Within transition-state theory on rev-vdW-DF2//r²SCAN+rVV10, the reaction Hf(MeCp)2Me2 → C14H19Hf* + H* (by C-H scission; Hf(MeCp)2Me2 = dimethylbis(methylcyclopentadienyl)hafnium) at a full inhibitor layer of butanethiol (bound by BuSH → C4H9S* + ½ H2; 6.1 per nm²), less one molecule per cell, on clean (110) surface of tungsten (surface cell area 1.48 nm², p = 10 Pa) (remark: not checked against measurements; a product has no bond to the surface, and might desorb; assumes that the H is carried off; the reference layer relaxed to a lower form; with estimated vibrations) is found to have a log10 of the net turnover frequency in s⁻¹ at 150 °C, neglecting competing reactions of -23.2, a log10 of the net turnover frequency in s⁻¹ at 250 °C, neglecting competing reactions of -19.4 and a log10 of the net turnover frequency in s⁻¹ at 350 °C, neglecting competing reactions of -16.8.

Within transition-state theory on r²SCAN+rVV10, the reaction Si(NCO)4 → Si(NCO)3* + NCO* at a full inhibitor layer of aniline (bound by aniline → C6H6N* + ½ H2; 5.4 per nm²) on clean (111) surface of copper (surface cell area 1.48 nm², p = 10 Pa) (remark: not checked against measurements; a surface atom is drawn up, over an unknown barrier; from a constrained structure, not a true saddle; its electronic state is in doubt; the final products' energy is unknown; with estimated vibrations) is found to have a log10 of the net turnover frequency in s⁻¹ at 150 °C, neglecting competing reactions of -38.6, a log10 of the net turnover frequency in s⁻¹ at 250 °C, neglecting competing reactions of -31.6 and a log10 of the net turnover frequency in s⁻¹ at 350 °C, neglecting competing reactions of -26.9.

The reaction O-H* + Ru(tmm)(CO)3 → O-Ru(CO)3(tmm·H)* (Ru(tmm)(CO)3 = tricarbonyl(trimethylenemethane)ruthenium) at a full inhibitor layer of (dimethylamino)trimethylsilane (bound by SiMe3(NMe2) + H* → SiC3H9* + C2H7N; 2.3 per nm²), less one molecule per cell, on rutile SnO2(110) with 4.7 nm⁻² terminal OH and 4.7 nm⁻² bridging OH (surface cell area 1.29 nm², p = 10 Pa) was studied in transition-state theory on HSE06-D3(BJ)//r²SCAN+rVV10 (remark: not checked against measurements; sensitive to the slab's thickness; the product can fall back, so it assumes a further step that takes 1 s; with estimated vibrations), where its log10 of the net turnover frequency in s⁻¹ at 150 °C, neglecting competing reactions equals -8.9, its log10 of the net turnover frequency in s⁻¹ at 250 °C, neglecting competing reactions equals -9.4 and its log10 of the net turnover frequency in s⁻¹ at 350 °C, neglecting competing reactions equals -10.1.

Within transition-state theory on rev-vdW-DF2//r²SCAN+rVV10, the reaction O-[C8H11O2Si]* + MoCl5 → O-MoCl4* + [C8H11O2Si]Cl at a full inhibitor layer of trimethoxy(phenyl)silane (bound by SiPh(OMe)3 + H* → SiC8H11O2* + CH4O; 1.8 per nm²) on non-crystalline Al2O3 with 7.2 surface OH groups per square nanometer (surface cell area 1.11 nm², p = 10 Pa) (remark: not checked against measurements; a product has no bond to the surface, and might desorb; an unconfirmed saddle; one patch of a glass that a learned potential made; other bonds change too; the separated products may be too high; the slab has a lower form; with estimated vibrations) is found to have a log10 of the net turnover frequency in s⁻¹ at 250 °C, neglecting competing reactions of -3.2, a log10 of the net turnover frequency in s⁻¹ at 400 °C, neglecting competing reactions of -2.7 and a log10 of the net turnover frequency in s⁻¹ at 550 °C, neglecting competing reactions of -2.4.

The reaction Cl* + Hf(MeCp)2Me(OMe) → OMe* + Hf(MeCp)2MeCl (Hf(MeCp)2Me(OMe) = methoxo(methyl)bis(methylcyclopentadienyl)hafnium) on (-111) facet of monoclinic HfO2 bearing 2.3 terminal and 6.9 bridging chlorine atoms per square nanometer (surface cell area 1.31 nm², p = 10 Pa) was studied in transition-state theory on rev-vdW-DF2//r²SCAN+rVV10 (remark: this method missed its lab check on sticking probabilities; includes the strain of a crowded layer; with estimated vibrations), where its log10 of the net turnover frequency in s⁻¹ at 150 °C, neglecting competing reactions equals -19.3, its log10 of the net turnover frequency in s⁻¹ at 250 °C, neglecting competing reactions equals -16.5, its log10 of the net turnover frequency in s⁻¹ at 350 °C, neglecting competing reactions equals -14.5 and its log10 of the net turnover frequency in s⁻¹ at 450 °C, neglecting competing reactions equals -13.0.

Within transition-state theory on rev-vdW-DF2//r²SCAN+rVV10, the reaction RuCpEt(CO)2 → Ru(C5H5)Et(CO)* + CO (RuCpEt(CO)2 = dicarbonyl(cyclopentadienyl)(ethyl)ruthenium) at a full inhibitor layer of bis(dimethylamino)dimethylsilane (bound by SiMe2(NMe2)2 + H* → SiC4H12N* + C2H7N; 2.1 per nm²) on amorphous SiO2 with 4.1 OH per nm² (1.45 nm² cell, gas at 10 Pa) (remark: not checked against measurements; from a constrained structure, not a true saddle; one patch of a glass that a learned potential made; the slab has a lower form; with estimated vibrations) is found to have a log10 of the net turnover frequency in s⁻¹ at 150 °C, neglecting competing reactions of -28.3, a log10 of the net turnover frequency in s⁻¹ at 250 °C, neglecting competing reactions of -23.1 and a log10 of the net turnover frequency in s⁻¹ at 350 °C, neglecting competing reactions of -19.5.

Within transition-state theory on optB88-vdW//r²SCAN+rVV10, the reaction MoCl5 → MoCl4* + Cl* at a full inhibitor layer of octylphosphonic acid (bound by OctPO3H2 → PC8H18O3* + ½ H2; 5.0 per nm²), less one molecule per cell, on TiN(100) (clean surface) (surface cell area 1.78 nm², p = 10 Pa) (remark: not checked against measurements; a product has no bond to the surface, and might desorb; an unconfirmed saddle; each molecule is taken to wait as the bound ion; the adsorbed precursor is ionized, so this holds only at about one per cell; the product can fall back, so it assumes a further step that takes 1 s; with estimated vibrations) is found to have a log10 of the net turnover frequency in s⁻¹ at 250 °C, neglecting competing reactions of 0.5, a log10 of the net turnover frequency in s⁻¹ at 400 °C, neglecting competing reactions of -1.7 and a log10 of the net turnover frequency in s⁻¹ at 550 °C, neglecting competing reactions of -4.1.

The reaction AlCl3 → AlCl* + Cl* + Cl* at a full inhibitor layer of (dimethylamino)trimethylsilane (bound by SiMe3(NMe2) → SiC5H14N* + ½ H2; 2.0 per nm²) on clean (110) surface of molybdenum (surface cell area 1.54 nm², p = 10 Pa) was studied in transition-state theory on rev-vdW-DF2//r²SCAN+rVV10 (remark: not checked against measurements; a higher saddle may lie on the way; the inhibitors move aside, over an unknown barrier; with estimated vibrations), where its log10 of the net turnover frequency in s⁻¹ at 150 °C, neglecting competing reactions equals 4.3, its log10 of the net turnover frequency in s⁻¹ at 250 °C, neglecting competing reactions equals 4.2 and its log10 of the net turnover frequency in s⁻¹ at 350 °C, neglecting competing reactions equals 3.9.

Within transition-state theory on r²SCAN+rVV10, the reaction [C2H4S2]H* + Hf(NMe2)4 → [C2H4S2]Hf(NMe2)3* + HNMe2 (Hf(NMe2)4 = tetrakis(dimethylamido)hafnium) at a full inhibitor layer of 1,2-ethanedithiol (bound by ethanedithiol + NH2* → C2H5S2* + NH3; 3.4 per nm²), less one molecule per cell, on amorphous Si3N4 surface with 4.3 NH2 nm⁻² and 4.3 NH nm⁻² (surface cell area 1.16 nm², p = 10 Pa) (remark: not checked against measurements; its edge-sharing tetrahedra may be unusually reactive; one patch of a glass that a learned potential made; the reference layer relaxed to a lower form; the slab has a lower form; with estimated vibrations) is found to have a log10 of the net turnover frequency in s⁻¹ at 150 °C, neglecting competing reactions of 4.1, a log10 of the net turnover frequency in s⁻¹ at 250 °C, neglecting competing reactions of 3.3 and a log10 of the net turnover frequency in s⁻¹ at 350 °C, neglecting competing reactions of 2.3.

Within transition-state theory on rev-vdW-DF2//r²SCAN+rVV10, the reaction CH3S* + H2 → MeSH + H* at a full inhibitor layer of methanethiol (bound by MeSH → CH3S* + ½ H2; 6.3 per nm²) on bare Ru(0001) (1.57 nm² cell, gas at 10 Pa) (remark: r2SCAN+rVV10 missed its lab check on layers' densities and losses; the loss may only thin the layer) is found to have a log10 of the net turnover frequency in s⁻¹ at 150 °C, neglecting competing reactions of -9.9, a log10 of the net turnover frequency in s⁻¹ at 250 °C, neglecting competing reactions of -6.6, a log10 of the net turnover frequency in s⁻¹ at 350 °C, neglecting competing reactions of -4.5 and a log10 of the net turnover frequency in s⁻¹ at 450 °C, neglecting competing reactions of -2.9.